Calculated properties

When MoO2(acac)2 adsorbed on Mo(321) precovered with 5.4 CO per nm² (1.67 nm² cell, acac: acetylacetonate) is calculated with rev-vdW-DF2, the longest C-O bond length within the adsorbate is 1.40 Å.